Formula  Symmetry  Case  Theory  Remark  Magnetic moment [μB/atom]
Se2 V1  P-3m1  -  PBE  -  0.20
Ba2CaIrO6  Fm-3m  +0.8% uniaxial strain along [001]  r2SCAN  not the ground state  0.00